Computed values

When AlN(10-10), with one F on each top Al and one H on each top N, after adsorbing 8.6 HF per nm² (0.93 nm² cell) is calculated with r2SCAN+rVV10 (remark: a rebuilt layer, which a real surface needn't reach), the average Bader charge, before surface modification, on surface N atoms that receive 1 added H is -2.49 e, the q_N from Bader analysis, averaged over surface N with 1 bonded added H, after modification is -2.08 e, the mean N–Al back-bond length before modification, for back bonds that stay intact, surface N bonded to 1 of the added H is 1.881 angstrom and the ⟨d(N–Al)⟩ of the intact back bonds after modification for surface N bonded to 1 of the added H atoms is 1.905 angstrom. We ran B3LYP-D4/C-PCM with 12 explicit outer waters on the [Fe(C2H6O7P2)(H2O)5]⁺ cation in water (octahedral, sextet, ligand bound by 1 phosphoryl O, protonated at alcohol O and phosphoryl O ×2; ligand, in any protonation state: 1-hydroxyethane-1,1-diphosphonate) and found that its average bond distance between Fe and the phosphoryl O of the ligand is 1.887 angstrom, its Fe–water bond distance (avg.) is 2.070 angstrom, its number of solute–outer water hydrogen bonds with the solute as donor is 9 and its hydrogen-bond number NHB (donor: outer waters, acceptor: solute) is 6. We ran r2SCAN+rVV10 on the band of the symmetric Si-C stretch of CH3 bonded to Si (one mode per cell) at the reacting site after the step O-H* + SiMe3Cl → O-SiMe3* + HCl on hydroxylated monoclinic HfO2(-111), with 2.3 terminal OH and 2.3 bridging OH per nm² (1.3 nm² cell) (remark: such values missed their lab check in r2SCAN+rVV10; the product may have lower forms) and found that its ω_harm is 621 cm^-1 and its harmonic wavenumber with deuterium substituted for hydrogen is 546 cm^-1. We ran r2SCAN+rVV10 on one N2 molecule in amorphous organosilicate dielectric (SiCOH) containing one -CH3 group per silicon atom (simulated as Si22C22O33H66) (guest at the saddle point, in the migration bottleneck of one glass model, centred 1.81 Å from the nearest atom before gas insertion, tightest contact N to H 2.46 Å) (remark: the glass is a bond-switching model; one of the path's saddles is unconfirmed, so the barrier may be too low) and found that its highest harmonic frequency of the guest (host atoms fixed) is 2500 cm^-1, its harmonic vibrational frequency of the guest's 2nd highest mode with the glass atoms frozen is 180 cm^-1, its ω_harm of the guest (3rd highest mode, fixed host) is 170 cm^-1, its 4th highest guest harmonic frequency in the frozen-host approximation is 120 cm^-1 and its 5th highest guest harmonic frequency in the frozen-host approximation is 100 cm^-1. When Co substituting for Hf (Co_Hf) in ordered Hf0.5Zr0.5O2 [Pc] (total magnetization (μB): 2 for q = +1, 3 for q = 0, metastable minimum for q = 0) is calculated with HSE06 (remark: the same atoms are lower as another defect; such energies were too low in their lab check), the vertical emission energy for radiative electron capture at charge state +1 is 3.38 eV. When a nitrogen–silicon divacancy (Va_N–Va_Si) in beta-Si3N4 (charge 0, spin 1/2, on the N site with 3 Si at a mean 1.73 Å, about Cs symmetry, nucleus: N with 2 Si at 1.71 Å, with the most spin) is calculated with HSE06, the p-orbital spin population in the atom's PAW sphere is 0.495 electrons. We ran harmonic transition-state theory on r2SCAN+rVV10//rev-vdW-DF2 on the reaction Hf(N(CH3)2)3(NH2)* → Hf(N(CH3)2)2(NH2)* + N(CH3)2* on Hf/N-terminated HfN(100) (remark: the same calculation in rev-vdW-DF2 missed its lab check on barriers) and found that its decadic logarithm of the forward rate coefficient in s⁻¹ at 200 °C is 0.1, its decadic logarithm of the forward rate coefficient in s⁻¹ at 300 °C is 2.4 and its decadic logarithm of the forward rate coefficient in s⁻¹ at 400 °C is 4.1. When C49-TiSi2 is calculated with HSE06 (remark: not checked against measurements), the (ρ₀λ)_a, constant mean free path is 19.5 ×10⁻¹⁶ Ω m², the product of bulk resistivity and electron mean free path for current along b, with constant mean free path is 44.2 ×10⁻¹⁶ Ω m², the ρλ along the c axis at constant λ is 18.4 ×10⁻¹⁶ Ω m² and the directionally averaged resistivity–mean free path product, constant-λ approximation is 23.4 ×10⁻¹⁶ Ω m². When an In atom (bonded to 6 O; 3.30 Å from the defect) at interstitial H (charge +1; as a hydroxyl; nearest metals Zn at 2.5 Å, In at 2.6 Å, Ga at 2.7 Å, In at 2.8 Å and Zn at 2.9 Å) in amorphous In-Ga-Zn oxide (In:Ga:Zn = 1:1:4) is calculated with LAK on r2SCAN geometries (remark: such values missed their lab check, which had only other elements; a learned potential made the glass; the sign means little, as η is near 1), the ¹¹⁵In nuclear quadrupole coupling constant (C_Q) is 108 MHz. We ran PBEsol on the band of the scissor of OH2 bonded to Zn (4 modes per cell) on hydroxylated WZ ZnO(10-10) (per nm²: 3.0 terminal OH, 3.0 μ-OH, 3.0 H2O) (cell area 1.3 nm²) (remark: not checked against measurements; rough, from few k-points) and found that its per-cell infrared absorption intensity summed over x and y in the surface plane is 190 km/mol. When Hf-alloyed CaTiO3 perovskite with 6 Hf on the Ti sublattice per 8 formula units (monodomain at 0 K and constant strain, one unstressed quasi-random configuration, SG P1, pseudocubic lattice parameters a ≤ b ≤ c) is calculated with PBEsol (remark: not checked against measurements; the cell is polar, so this may be a frozen ferroelectric's response; r2SCAN+rVV10 overestimates undoped CaTiO3's permittivity), the effective k value along a over ±1 MV/cm is 56.3, the dielectric polarisation induced along a by a 1 MV cm⁻¹ field in the lower-permittivity sense is 4.89 μC/cm2, the a-axis stored energy density U at 1 MV/cm for the stiffer polarity is 2.42 J/cm³, the P(1 MV/cm) − P(0) along a in the softer sense is 4.90 μC/cm2 and the energy-storage density W at E = 1 MV/cm (E ∥ a, softer sense) is 2.43 J/cm³. When a Ga atom (neighbours O at 1.84, 1.84 and 1.87 Å; nearest metal Zn at 2.79 Å; 1.93 Å from the defect) with the most spin in its sphere at an O vacancy holding one H (charge 0; as H on metal; the missing O was bonded to 2 Ga and 1 Zn; nearest metals Zn at 1.4 Å, Ga at 1.9 Å, Ga at 2.3 Å, Zn at 3.1 Å and Zn at 3.7 Å) in a-InGaZnO (In:Ga:Zn = 1:3:2) is calculated with LAK on r2SCAN geometries (remark: not checked against measurements; a learned potential made the glass; the isotropic part lacks core polarization; this form is never the stable one in HSE06), the A_iso(⁶⁹Ga) is 1393 MHz, the smallest-magnitude principal value of the ⁶⁹Ga hyperfine tensor is 1318 MHz, the ⁶⁹Ga hyperfine principal value (intermediate in magnitude) is 1320 MHz and the ⁶⁹Ga HFC tensor principal value of greatest magnitude is 1540 MHz. When the aqueous cleavage of the Si-Cl bond of Si(OSiH3)3-Cl (a cluster model of SiO2 with leftover Cl) by acid hydrolysis with H3O⁺ (associative attack at 1 molar etchant, with 3 more water molecules included explicitly) is calculated with r2SCAN-D4/SMD//B3LYP-D4 (remark: this method missed its lab check; probably too high, as the hydronium must stay beside the bond), the activation free energy at 25 °C (largest rise from the reactants or any earlier minimum) is 79.0 kJ/mol and the decadic logarithm of the Eyring–Polanyi rate per bond in s⁻¹ at 25 °C with etchant at 1 mol dm⁻³ is -1.1. We ran r2SCAN-D4/SMD//B3LYP-D4 on the aqueous reaction H2O + GeH(OH)2(SiH3) → GeH(OH)3 + SiH4 (undissociated molecules at 1 mol/L in pure water, no explicit solvent) (remark: checked against only a few measurements) and found that its free-energy change ΔG from reactants to products at 25 °C is -39.7 kJ/mol. We ran RPBE-D3//r2SCAN+rVV10 on pyrrole adsorbed on α-cristobalite SiO2(101) with 4.9 single silanols per nm² (non-dissociative adsorption, θ = 0.61 nm⁻²) (remark: the same calculation in r2SCAN+rVV10 missed its lab check) and found that its energy of adsorption, negative when adsorption is favorable is -0.70 eV. When the etch step (*Ge)(*Si)GeCl2 + HCl(g) → (*Si)GeCl3 + *GeH (HCl breaking the Ge-Ge back bond; once the site has reacted with 1 Cl2) on Si0.5Ge0.5(100)-(2×1):Cl (one Cl per dimer atom) (at the Ge that starts bonded to Cl at 2.18, Cl at 2.27, Si at 2.44 and Ge at 2.52 Å, whose 2.52 Å bond breaks, 1.22 nm² cell) is calculated with r2SCAN+rVV10 (remark: includes the strain of a crowded layer; one random arrangement of the alloy), the product Ge-Cl bond length (new bond) is 2.16 angstrom and the product Ge-H bond length (new bond) is 1.53 angstrom. When ion-pair production in the gas phase (e + TeI3 → TeI2⁺ + I⁻ + e) is calculated with PBE0-D3(BJ)//ωB97X-D3(BJ) (remark: not checked against measurements), the thermochemical threshold at 0 K is 5.93 eV. We ran r2SCAN+rVV10 on one Kr atom in amorphous SiOCN with 11% H (modelled as Si40O40N18C10H14) (at one cell's lowest site, centred 2.85 Å from the nearest atom of the undisturbed glass, closest contact Kr to H 2.85 Å, at rest) (remark: the glass is a bond-switching model) and found that its highest harmonic frequency of the guest (host atoms fixed) is 70 cm^-1, its harmonic vibrational frequency of the guest's 2nd highest mode with the glass atoms frozen is 50 cm^-1 and its ω_harm of the guest (3rd highest mode, fixed host) is 30 cm^-1. We ran optB88-vdW//rev-vdW-DF2 on Rh(cyclo[CH2CH2CHCHCH2CHCHCH])(EtCp) adsorbed on Rh(111) (remark: the same calculation in rev-vdW-DF2 missed its lab check) and found that its energy of formation from Rh(s), CH4(g) and H2(g) is 12.23 eV. When an O atom (bonded to 1 Si at 1.63 Å and 2 Al at 1.87 to 1.88 Å; 2.5 Å from the defect's centre; 1.1 Å into the amorphous Al2O3 from the interface) at an O vacancy with added F (charge +1; 0.3 Å into the amorphous Al2O3 from the interface) in a stack of amorphous Al2O3 on an amorphous SiO2 substrate is calculated with HSE06 (remark: one small model of the interface; includes a wider rearrangement of the stack), the ground-state intrinsic atomic orbital (IAO) charge on the oxygen atom is -0.87 e. When gaseous RuOBr2⁻ (doublet, anion of: dibromooxoruthenium) is calculated with B2GP-PLYP-D3(BJ)//ωB97X-D3(BJ), the quartet–doublet electronic energy gap (EQ − ED) is 0.27 eV. We ran B2GP-PLYP-D3(BJ)//ωB97X-D3(BJ) on gaseous RhF2Cl⁻ (doublet, anion of: chlorodifluororhodium) (remark: a ground state's spin is unsure) and found that its quartet–doublet electronic energy gap (EQ − ED) is 0.09 eV. When an O atom (bonded to 3 In and 1 Zn; 2.73 Å from the defect) at an O vacancy (charge 0; the missing O was bonded to 3 In and 1 Ga; nearest metals Ga at 1.4 Å, In at 1.8 Å, In at 2.3 Å, In at 2.9 Å and Ga at 3.7 Å) in a-InGaZnO (In:Ga:Zn = 3:2:1) is calculated with HSE06 on r2SCAN geometries (remark: such values missed their lab check; a learned potential made the glass; the structure isn't a minimum in HSE06), the nuclear quadrupole coupling constant C_Q of ¹⁷O is 4.23 MHz. When Sn(SH)3⁺ → SH⁺ + Sn(SH)2 (gas phase) is calculated with ωB97M-V//ωB97X-D3(BJ) (remark: not checked against measurements), the 0 K dissociation energy is 4.45 eV. When the gas-phase reaction Zr(iPr)4 → ZrH(iPr)3 + propene is calculated with transition-state theory on PBE0-D3(BJ)//ωB97M-V (remark: not checked against measurements; the saddle lies below the separated products), the log10[k∞(200 °C)/s⁻¹] is -0.5, the log10[k∞(300 °C)/s⁻¹] is 1.7 and the log10[k∞(400 °C)/s⁻¹] is 3.3. We ran RPBE ΔSCF on r2SCAN+rVV10 geometries on a C atom (bonded to H and 2 C, and to Ru of the surface) of intact adsorbed acetylacetone (enol) on bare Ru(0001) (coverage 0.99 per nm²) (remark: its lab check passed, but had no case like this) and found that its binding energy Eb of the carbon 1s level with respect to the Fermi energy after calibration to one experimental line is 284.42 eV. We ran CCSD(T) with measured sublimation enthalpies on the reaction Mo(CH2CHCHCH2)3(g) + 12 NH3(g) → Mo(s) + 12 HCN(g) + 21 H2(g) and found that its enthalpy of reaction at 298 K is 18.37 eV. When iodoethane adsorbed on clean (110) facet of W (1.13 nm² supercell) is calculated with transition-state theory on r2SCAN+rVV10, the Arrhenius desorption activation energy of the intact molecule at 250 °C is 1.47 eV, the log10 of the prefactor of molecular desorption in s⁻¹ at 250 °C is 16.3, the log10 of the rate constant for non-dissociative desorption in s⁻¹ at 150 °C is -1.2, the log10 of the rate constant for non-dissociative desorption in s⁻¹ at 250 °C is 2.2, the log10 of the rate constant for non-dissociative desorption in s⁻¹ at 350 °C is 4.4 and the log10 of the rate constant for non-dissociative desorption in s⁻¹ at 450 °C is 6.0. When the gas-phase oxygen transfer Ir(MeCp) + N2O → IrO(MeCp) + N2 is calculated with ωB97X-D3(BJ), the length of the newly formed Ir–O bond in the first product is 1.71 angstrom, the Mayer bond order of the new Ir-O bond in the first product is 2.09 and the Hirshfeld charge of Ir in the first product is 0.15 e. When tetrakis(dimethylamido)hafnium adsorbed on a full inhibitor layer of 1-octanethiol (bound by OctSH → C8H17S* + ½ H2; 6.1 per nm²) on clean (111) facet of Cu (1.48 nm² supercell) is calculated with r2SCAN+rVV10, the shortest H···H distance between the molecule and an inhibitor is 2.27 angstrom, the z(Hf, precursor) − z(top heavy atom, undisturbed layer) is 4.3 angstrom and the total Bader charge of the adsorbed molecule is 0.01 e. When La2Ni2In [Pbam] (crystal structure from r2SCAN, cell edges c, a, b in order of increasing length) is calculated with r2SCAN + spin-orbit coupling, the ballistic conductance per unit area across the (001) plane is 0.426 ×10¹⁵ S/m², the ballistic conductance per unit area across the (100) plane is 0.248 ×10¹⁵ S/m², the ballistic conductance per unit area across the (010) plane is 0.293 ×10¹⁵ S/m², the ballistic conductance per unit area across the (110) plane is 0.265 ×10¹⁵ S/m², the ballistic conductance per unit area across the (101) plane is 0.398 ×10¹⁵ S/m² and the ballistic conductance per unit area across the (011) plane is 0.424 ×10¹⁵ S/m². When the gas-phase oxidative addition Rh(C2H4)Cp + SiH2Cl2 → Rh(SiH2Cl)(C2H4)CpCl is calculated with ωB97X-D3(BJ), the charge on the rhodium centre in the product by Hirshfeld partitioning is 0.33 e.